Calculated properties

formula, symmetry, system, method, remark, result
"HCOOH on O-terminated TiN(111), with 1 ML O in the next-layer N sites and 1/3 of the O atoms capped by H", -, "adsorbed as the whole molecule, 1.08 per square nanometre", r2SCAN+rVV10, an idealized termination, adsorbate net charge from Bader analysis -0.02 e; ΔΦ 0.19 eV
RuCp2 adsorbed on a free monolayer of WS2, -, "adsorbed as the whole molecule, 0.72 per square nanometre", r2SCAN+rVV10, -, closest nonbonded contact between adsorbate C and surface S 3.41 Å
rhodium metal, Fm-3m, "P interstitial (P_{i}), PH3 and H2 partial pressures of 1 bar each, compound formation neglected", r2SCAN+rVV10 on rescaled r2SCAN geometries, not checked against measurements, common logarithm of the equilibrium P-to-host atom ratio in solid solution at 100 °C -8.3; common logarithm of the equilibrium P-to-host atom ratio in solid solution at 400 °C -4.5; common logarithm of the equilibrium P-to-host atom ratio in solid solution at 800 °C -2.5
"free-standing ZrO2 slab (parent phase: tetragonal P42/nmc, orientation: (110), cation layers: 6)", -, "Miller indices refer to a 3.6 × 3.6 × 5.2 Å cell, 1 O per 26 Å² cell on each surface replaced by 2 F each", HSE06 on r2SCAN+rVV10 geometries, not checked against measurements; it may have no barrier to the lower form; only metastable; the k-mesh can miss a band edge, "ionization potential (IP) at the face with the higher vacuum level 9.04 eV; ionization energy of the surface with the lower vacuum level 8.98 eV; electron affinity (E_vac − EC), higher-E_vac face 3.53 eV; E_vac − E_CBM on the side where the vacuum level is lower 3.47 eV; theoretical electronic band gap (counting any surface states) 5.5 eV"
Ta2AlC, P6_3/mmc, "bound H–vacancy pair, with the vacancy on the C site,, hydrogen with 6 Ta in its first coordination shell", r2SCAN+rVV10 on rescaled r2SCAN geometries, not checked against measurements, "binding energy of interstitial hydrogen to the vacancy excluding ZPE (positive for attraction) 0.95 eV; energy released when the vacancy captures an interstitial H atom (positive if exothermic, with r²SCAN zero-point correction) 0.97 eV"
the reaction CHCHCHCHCC* + O* → CCHCHCHCC* + OH* on Mo(111), -, -, rev-vdW-DF2, -, "breaking C-H bond distance at the TS 1.39 Å; H-O separation at the saddle point for the nascent bond 1.28 Å; ν‡ (magnitude of the imaginary frequency, fixed slab) 1376 cm^-1; net adsorbate charge at the transition state from Bader analysis -3.31 e; ZPE correction to Ea,fwd -0.10 eV"
isolated CH4 molecule on unsupported graphene with a V6 pore (one hexagon removed) lined by 6 O atoms in place of C, -, -, HSE06-D3(BJ) on r2SCAN+rVV10 geometries, "r2SCAN+rVV10 missed its lab check on the few such cases measured; partly strain, at r2SCAN+rVV10's lattice constant", permeation transition-state energy relative to the gas phase 0.75 eV; energy barrier Eb for crossing the membrane from the physisorption well 0.90 eV
β-Si3N4(0001) with 6.0 NH2 and 6.0 NH per nm², -, "Hf atom (in C6H18HfN3; bonded to 3 N, and to 2 N of the surface) of the adsorbed product of the step N-H* + HfCp(NMe2)3 → N-Hf(NMe2)3* + CpH, coverage 0.67 per nm²", PBEsol ΔSCF on r2SCAN+rVV10 geometries, not checked against measurements; the product may have lower forms; less sure for a transition metal in a compound, Hf 4f7/2 binding energy shift with respect to Hf coordinated by 3 N and 5 C in gas-phase CpHf(NMe2)3 -1.32 eV
excess chlorine atom in a-Ti42Si8N50, -, "in one cell, at the highest saddle of the easiest endless path, with nearby atoms Si 2.08, Ti 2.35, Ti 2.67, Ti 2.73 Å away, without zero-point energy", PBEsol on rescaled r2SCAN geometries, "not checked against measurements; the glass itself settled at a site, which makes this unsure; a site's energy may be too low, if the glass itself settled; the glass itself settled at a saddle, which makes this unsure; a most stable site has a host atom moved to another place, and a lower one may have been missed; for H in metallic glasses such barriers are mostly above the measured ones; a learned potential made the glass", activation energy for diffusion 3.99 eV
pre-reactive complex for the protonolysis reaction WOF4 + CH3OH → WO(CH3O)F3 + HF in the gas phase, -, total electron spin 0, ωB97X-D3(BJ), -, "entropy difference ΔS vs. free reactants (298 K, 1 bar) -145.3 J/(mol K); total Hirshfeld charge of the reactant 1 fragment -0.22 e"
the gas-phase dissociative electron attachment e⁻ + SnH2(OH2) → SnH(OH2) + H⁻, -, -, B2GP-PLYP-D3(BJ)//ωB97X-D3(BJ), not checked against measurements, thermochemical onset at 0 K 2.14 eV
silicon, -, "complex of a C interstitial and a substitutional Te dopant (C_{i}–Te_{Si}), charge +2, C1 symmetry, local vibrational mode: the highest of 5, mainly a stretch of Si-C", RPBE at r2SCAN's lattice, -, "harmonic mode frequency ω (64-site supercell, Brillouin zone sampled at one point) 855 cm^-1"
amorphous Al2O3 with 7.2 OH per nm², -, "reaction O-H* + Ru(PhEt)(Et-chd) → O-Ru(PhEt)(Et-chd·H)* (Ru(PhEt)(Et-chd) = (1-ethyl-1,4-cyclohexadiene)(ethylbenzene)ruthenium), 1.11 nm² cell", ωB97M-V//r2SCAN+rVV10, r2SCAN+rVV10 missed its lab check on barriers; a lower path may exist; crowded by its periodic images; one patch of a glass that a learned potential made; the slab has a lower form, activation energy Ea referenced to the adsorbed state 1.53 eV; ΔE‡ relative to the separated reactants 0.19 eV
amorphous 1:3:2 indium-gallium-zinc oxide, -, "H atom (of a hydroxyl; nearest O at 0.974 and 2.01 Å; its O has Zn at 2.07 Å (which has 4 O), In at 2.12 Å (5 O)) at interstitial H (charge +1; as a hydroxyl; nearest metals Zn at 2.4 Å, Zn at 2.5 Å, In at 2.6 Å, Ga at 2.6 Å and In at 2.7 Å)", r²SCAN, "such values missed their lab check, which had only other elements; a learned potential made the glass", ²H NMR quadrupolar coupling parameter C_Q 0.266 MHz; asymmetry parameter of the nuclear quadrupole interaction 0.03
extra lithium atom in a borosilicate glass with four B to 15 Si atoms, -, "charge state q = 0, lowest-energy site per supercell, averaged over supercells", PBEsol on r2SCAN geometries, not checked against measurements; the glass is a bond-switching model; charge or spin leaves the guest in some cells, insertion energy relative to bulk Li 0.48 eV; E_sol vs. isolated Li atom -1.19 eV
the reaction cyclo[CH(O)CH2CH2CHCHCH2CH2CH]* → cyclo[C(O)CH2CH2CHCHCH2CH2CH]* + H* on Cu(111), -, -, non-spin-polarized r2SCAN+rVV10//rev-vdW-DF2, the same calculation in rev-vdW-DF2 missed its lab check; these minima needn't be the lowest, forward activation energy from the local minimum immediately preceding the transition state 0.410 eV; reverse barrier height measured from the first local minimum past the saddle point 0.847 eV
aqueous cleavage of the B-N bond of B(OH)2-NHBH2 (a cluster model of boron nitride) by HF, -, "microsolvated by 3 extra waters, 1 mol/L etchant, associative route", ωB97M-V/SMD//B3LYP-D4, this method missed its lab check; the change with temperature is unreliable, Gibbs free energy barrier at 80 °C (largest rise from the reactants or any preceding minimum) 78.9 kJ/mol; log10 of the pseudo-first-order Eyring rate constant per bond in s⁻¹ at 80 °C and 1 mol/L etchant 1.2
aqueous reaction H2O + H8O7Si5 (SMILES O[Si]12O[SiH2]O[SiH](O[SiH2]O1)O[SiH2]O2) → H10O8Si5 (SMILES O[SiH2]O[SiH]1O[SiH2]O[Si](O)(O)O[SiH2]O1), -, "1 mol dm⁻³ in pure water, undissociated forms, no explicit solvent", ωB97M-V/SMD//B3LYP-D4, checked against only a few measurements, G(products) − G(reactants) at 25 °C 17.4 kJ/mol; ΔE_elec of reaction -15.3 kJ/mol
tetragonal (P42/nmc) Hf0.5Zr0.5O2 with La on 12.5% of the cation sites and compensating vacancies on 3.12% of the O sites, -, "stress-free, one quasi-random Hf14Zr14La4O62 cell", r2SCAN+rVV10, "the tetragonal cell is distorted, and is tetragonal only on average", La effective coordination number 7.6; average bond distance of La to its bonded neighbors 2.442 Å; Hf effective coordination number 6.7; average bond distance of Hf to its bonded neighbors 2.139 Å; Zr effective coordination number 6.6; average bond distance of Zr to its bonded neighbors 2.152 Å
Si dangling bond (backed by two Ge and one Si) with added Cl near the interface of HfO2/SiO2 on Si0.75Ge0.25(001) strained to Si, -, "0.6 Å deep in Si0.75Ge0.25 from interface 4, the bottom (001) face of Si0.75Ge0.25 in contact with SiO2", HSE, "one site in one model; the site was built around H, so may be tight; a lower structure may be missing; not checked against measurements", "passivation energy referenced to molecular Cl2 (negative = exothermic, EF at mid-gap of Si0.75Ge0.25) -1.73 eV; passivation reaction energy (negative if exothermic) from HCl, releasing 1/2 H2 (Fermi level at mid-gap of Si0.75Ge0.25) -0.75 eV"
ferroelectric LiTaO3, R3c, "B on O's site, in the growth that favours it most, with chemical potentials relative to the elements of -0.67 eV for B and -4.06 eV for O", r2SCAN with HSE06 band edges, not checked against measurements, defect formation energy of the +4 charge state for EF at the valence band edge -11.72 eV; defect formation energy of the +3 charge state for EF at the valence band edge -8.43 eV
fluorinated bixbyite In2O3(111) with 3.4 F/nm², -, "reaction In* + 3 F* + 2 HCOOH(g) → In vacancy + InF(HCOO)2(g) + 2 HF(g) at a top In atom (originally bonded to 3 O and 3 F), A = 1.78 nm² per surface cell", HSE06-D3(BJ)//r2SCAN+rVV10, r2SCAN+rVV10 missed its lab check on which materials etch, overall reaction energy per atom removed 5.13 eV
"H-covered Ru(0001) (θ = 1 ML, fcc sites)", -, "C atom (in C11H24N3Zr, which has no bond to the surface; bonded to 3 H and N; C-N 1.44 Å) of reacted ZrCp(NMe2)3 (turned into C11H24N3Zr (with H from the slab, with no bond to the surface)), surface coverage 0.99 nm⁻²", r2SCAN ΔSCF on r2SCAN+rVV10 geometries, not checked against measurements; other products may be lower, "initial-state part of the C 1s shift (relative to C bonded to 3 H and N in gaseous ZrCp(NMe2)3, after adding the adsorbate-free surface's work function) 1.98 eV"
Sr-doped polar orthorhombic ZrO2 (Pca2₁) with Sr on 6.25% of cation sites and charge-compensating vacancies on 3.12% of O sites, -, "fully relaxed, single Zr30Sr2O62 SQS", r²SCAN, not checked against measurements, ⟨ε∞⟩ 4.90